Calculated properties

* BeZnSe2 (P3m1), -4.5% uniaxial strain along [0001], other dimensions held: RS-DDH computed smallest direct gap 3.746 eV